First-principles data

the gas-phase dissociative electron attachment e⁻ + RuF3Cl → RuF3⁻ + Cl
functional: r²SCAN-D4//ωB97X-D3(BJ)
remark: not checked against measurements; a ground state's spin is unsure
thermochemical threshold energy at 0 K: 0.26 eV

GeH$_2$(NiPr$_2$)⁺ formation from gas-phase GeH$_3$(NiPr$_2$) (e⁻ + GeH$_3$(NiPr$_2$) → GeH$_2$(NiPr$_2$)⁺ + H + 2e⁻)
functional: PBE0-D3(BJ)//ωB97X-D3(BJ)
remark: not checked against measurements
thermochemical threshold energy at 0 K: 9.37 eV